{"compound": "Si3N4 with an amorphous structure", "system": "one Ne atom, in the ring of 5 Si and 5 N forming one cell's limiting constriction, whose centre lies 2.01 Å from the nearest atom of the undistorted network, shortest contact 2.23 Å for Ne···N", "method": "r2SCAN+rVV10", "remark": "a learned potential made the glass", "site-to-site jump distance across the barrier [angstrom]": 3.7, "max net atomic shift over the hop (glass atoms only) [angstrom]": 0.2, "energy barrier for that single jump from its higher-energy side at coarser settings [eV]": 0.83, "activation energy for that single hop out of the deeper well (coarser computational settings) [eV]": 2.26}
{"compound": "Ge(OH)2F–OSiH3 in aqueous solution", "system": "prior to attack on the bond marked by the dash", "method": "ωB97M-V/SMD//B3LYP-D4", "bond order (Wiberg) of the Ge–O linkage to the departing fragment": 0.77, "intrinsic atomic orbital (IAO) charge on the Ge center [e]": 1.88, "IAO charge on the leaving O [e]": -0.97, "energy of the highest occupied molecular orbital [eV]": -11.279, "lowest virtual orbital energy ε_L (possibly a diffuse state) [eV]": 0.424}
{"compound": "single O vacancy near where Al2O3 meets the As-terminated (001) face of In0.5Ga0.5As", "system": "5.2 Å into the amorphous Al2O3 from interface 1, the upper As-terminated (001) face of In0.5Ga0.5As against Al2O3, at a site bonded to 3 Al", "method": "HSE06 hybrid DFT", "remark": "one site in one model; the glass itself may hold the carrier; this method missed its lab check", "+1/0 CTL relative to the In0.5Ga0.5As VBM [eV]": 0.45, "trap level (+1/0) below E_C of In0.5Ga0.5As [eV]": 0.07, "E(+1/0) − E_V, with E_V of amorphous Al2O3 [eV]": 4.31, "trap depth below the conduction band of amorphous Al2O3, +1/0 transition [eV]": 1.13}
{"compound": "substitutional defect Br_S in an unsupported 2H-WS2 sheet one monolayer thick", "method": "HSE06 hybrid DFT", "remark": "such sites, shapes and spins missed their lab check", "net spin magnetic moment (q = +1) [μ_B]": 0.0, "nearest-neighbour Br–W distance in charge state +1 [angstrom]": 2.59, "net atomic charge of Br from Bader analysis, charge state +1 [e]": -0.38, "net spin magnetic moment (q = 0) [μ_B]": 1, "nearest-neighbour Br–W distance in charge state 0 [angstrom]": 2.62, "net atomic charge of Br from Bader analysis, charge state 0 [e]": -0.42}
{"compound": "Ge-Si bond breaking by HF2⁻(aq) in SiGe modeled as a GeH(GeH3)2-SiH3 cluster", "system": "adduct-free direct alternative to the lowest reaction path identified, at 1 M etchant with 3 more explicit waters", "method": "ωB97M-V/C-PCM//B3LYP-D4", "remark": "this method missed its lab check; ωB97M-V's barriers for Ge and SiGe are far above those from measured etch rates", "Gibbs energy of activation at 25 °C taken as the largest increase from the reactants or any preceding minimum [kJ mol⁻¹]": 196.1}
{"compound": "polar orthorhombic HfO2 (space group Pca2_1) with 3.12% of the cations replaced by Y and 3.12% by Ta", "system": "0 GPa, Hf30YTaO64 quasirandom supercell, single configuration", "method": "r2SCAN+rVV10", "volume/cation [Å3]": 33.21, "avg. polar displacement of anions vs. ideal fluorite lattice sites [angstrom]": 0.286}
{"compound": "CH3C(O)N/Cu(111) adsorption system", "method": "rev-vdW-DF2", "remark": "this method missed its lab check", "ΔE_f [CH4(g)/NH3(g)/H2O(g)/H2(g) reference] [eV]": 2.72}
{"compound": "α-Al2O3", "space_group": "R-3c", "system": "Au on Al's site, charge +2, no free-carrier scattering, 1e20 defects/cm³", "method": "PBEsol (partly with r2SCAN force constants) + T-matrix and Boltzmann transport", "remark": "the same calculation in r2SCAN missed its lab check on dopants that give free carriers; the defect's scattering is probably a little low", "average phonon-defect relaxation rate 1/τ at 2 THz, force-constant change only [ns⁻¹]": 0.52, "average phonon-defect relaxation rate 1/τ at 3 THz, force-constant change only [ns⁻¹]": 2.8, "average phonon-defect relaxation rate 1/τ at 4 THz, force-constant change only [ns⁻¹]": 8.7, "average phonon-defect relaxation rate 1/τ at 6 THz, force-constant change only [ns⁻¹]": 48, "average phonon-defect relaxation rate 1/τ at 8 THz, force-constant change only [ns⁻¹]": 82, "average phonon-defect relaxation rate 1/τ at 12 THz, force-constant change only [ns⁻¹]": 140}